Computed values

compound	symmetry	method	remark	formation enthalpy [eV per atom]
LaNiSi2	R-3m	AM05	doubtful: it includes the strain energy of another functional's geometry	-0.8
AlCo3Zr2	P63/mmc, hexagonal	PET-OMat-S (machine-learned potential)	-	-0.5